At the r2SCAN ΔSCF level, a Ga atom (neighbours O at 1.85, 1.85 and 1.87 Å; H at 1.59 Å; nearest metal Ga at 3.03 Å; 1.59 Å from the defect) at an O vacancy holding two H (charge 0; as two H on metals; the missing O was bonded to 1 In and 2 Ga; nearest metals Ga at 2.0 Å, Ga at 2.0 Å, In at 2.4 Å, Zn at 2.9 Å and Zn at 3.0 Å) in InGaZnO4 in the amorphous state (remark: not checked against measurements; a learned potential made the glass) shows a XPS chemical shift ΔEb of the Ga 2p level relative to its mean in the defect-free film of 0.15 eV.